amorphous InGaZnO4 of low density (4.75 g/cm³), O atom (neighbours Ga at 1.84 Å (which has 4 O), In at 2.08 Å (5 O), In at 2.13 Å (5 O)), defect-free, quenched sample 4, 1 eV broadening, energy scale calibrated to ZnO's measured peak
functional: r2SCAN with half a core hole
remark: not checked against measurements; a learned potential made the glass
O K-edge XANES peak height (absolute cross section, peak 1 of 3): 0.87 Mb
O K-edge absorption cross section at the 2nd of 3 peaks: 0.98 Mb
σ_abs at the 3rd of 3 O K-edge peaks: 0.47 Mb